Computed values

Formula & Case & Theory & Remark & Energy of molecular adsorption, with negative values meaning bound [eV] \\
\hline
amorphous SiO$_2$ surface with an OH density of 4.1 nm⁻² & benzoic acid adsorbed, cell footprint 1.45 nm² & r²SCAN+rVV10 & not checked against measurements; one patch of a glass that a learned potential made; the slab has a lower form & -1.45 \\